According to DFT (PBEsol), the (100) surface of Cs2MoOCl5 (I4mm) (7.2 Å film) has a largest spin moment on one atom of 0.442 μB. At the r2SCAN+SOC level, a neutral Se-on-Te antisite in Y₂TeSe (P4mm, #99) (pure-element reservoirs, 32-atom supercell) (remark: doubtful: it includes the strain energy of another functional's geometry) shows a formation energy of -1.01 eV. According to HSE06 hybrid DFT, WNbB(100) (Cmcm, #63) (6.5 Å thin film) has a theoretical band gap of 0.00 eV. According to HSE06 hybrid DFT, Cu₂NiTi(010) (P2₁/m, #11) (3.8 Å thin film) has a density of states within about 0.2 eV of the Fermi level of 0.421 states/eV per atom. At the HSE06 hybrid DFT level, PdCuZnAl (P4mm) shows a density of states within about 0.2 eV of the Fermi level of 0.227 states/eV per atom and a mean Fermi velocity of 12.11 10⁵ m/s. According to DFT (PBEsol), Ru₄WTa₅(110) (P4/mmm, #123) (4.5 Å thin film) has a surface energy of 2.51 J/m². According to r2SCAN meta-GGA, Cu₄Ni₃Hf₂ (C2/m, #12) has a density of states within about 0.4 eV of the Fermi level of 0.497 states/eV per atom. At the DFT (PBEsol) level, RbCdIrCl6 (P312) shows a bulk modulus of 18 GPa. At the HSE06 hybrid DFT level, a neutral Xe interstitial in SnAlTi₂ (P4/mmm, #123) (32-atom supercell) shows a density of states within about 0.4 eV of the Fermi level of 0.518 states/eV per atom. According to vdW-DF3-opt2, AgRu₂Y₄(0001) (R3̄m, #166) (7.7 Å thin film) (remark: doubtful: it includes the strain energy of another functional's geometry) has a surface energy of 1.14 J/m². According to HISS, a neutral Pd-on-Ca antisite (14-fold site) in Pd₂Ca₃ (R3̄, #148) (30-atom supercell) has a density of states within about 0.4 eV of the Fermi level of 0.353 states/eV per atom. At the BEEF-vdW level, a neutral W vacancy (5-fold site) in Ta2W2S7Te (P1) (24-atom cell, from the pure elements) (remark: doubtful: it includes the strain energy of another functional's geometry) shows a formation energy of 3.22 eV.